Calculated properties

r2SCAN, harmonic gives HoNiBi [F-43m] (element: Ni) a r2SCAN rms vibrational amplitude of Ni per Cartesian direction at 298 K of 0.084 Å.